According to r2SCAN, a substitutional Mg impurity at the Ga site in gallium antimonide (GaSb) (q = -1) has a distance from Mg to Sb (the 4 nearest Sb) of 2.74 Å and a stretching force constant between Mg and Sb (the 4 nearest Sb) of 4.6 eV/Å².